Simulation summary

compound & system & method & carbon-13 contact hyperfine coupling [MHz] & ¹³C anisotropic hyperfine parameter b (A∥ = a + 2b) [MHz] & integrated spin magnetization in the atom's Voronoi volume [electrons] \\
\hline
zinc-blende silicon carbide & nitrogen–vacancy defect pair (N$_\text{C}$–V$_\text{C}$), 3C polytype, charge 0, spin 1/2, about Cs symmetry, nucleus: C with 4 Si at 1.87 to 2.02 Å, 3.43 Å from the atom with the most spin, mean of 2 alike & PBEsol on HSE06 geometries & 42.3 & 3.65 & 0.042 \\
cubic diamond (carbon) & nitrogen–hydrogen defect pair (N$_\text{C}$–H$_\text{i}$), charge +1, spin 1/2, about C3v symmetry, nucleus: C with 4 C at 1.52 to 1.54 Å, 3.66 Å from the atom with the most spin, mean of 3 alike & PBEsol on HSE06 geometries & 8.82 & 1.69 & 0.012 \\